Computed values

Formula, Symmetry, System, Theory, Remark, Result
ordered Sn₀.₅Ge₃.₅C, "I-4m2, no. 119", "(100) facet, 5.6 Å film", r2SCAN meta-GGA, "doubtful: the cells may differ in a second way, such as a distortion that only some of them made, so their differences needn't come from the stated change", density of states within about 0.2 eV of the Fermi level 0.346 states/eV per atom
pyrite-type PdN2, Pa-3, "Sc substituting for Pd, 1 in 8", MACE-MPA-0 (machine-learned potential), -, substitution energy -3.77 eV